DFT results

Q: What does GGA-PBEsol give for 2-atom Cu cluster on clean Si(100), p(2×2) asymmetric-dimer reconstruction (lowest-lying isomer found, unreacted with the support) (remark: the same calculation in r2SCAN+rVV10 missed its lab check; may include a change of the surface itself; an atom lies within the surface; includes the cost of raising sunken adatoms to the surface; the intact adatom is only metastable)?
A: The binding energy per atom against isolated adatoms (positive if bound) is -0.38 eV and the energy to detach one atom as an isolated adatom is -0.75 eV.